With HSE06 hybrid DFT, we obtain for rocksalt magnesium sulfide (Fm-3m, #225) a shear modulus (isotropic average) of 56.0 GPa, a polycrystalline elastic modulus E of 136 GPa, a polycrystalline Poisson's ratio ν of 0.215, a C11 of 150 GPa, a C12 of 44.4 GPa and a C13 of 44.4 GPa. With optB86b-vdW, we obtain for cubic iron chromite (FeCr2O4) (Fd-3m, #227) a compression modulus of 187 GPa. As measured, it has a bulk modulus of 203.7 GPa (298 K, adiabatic).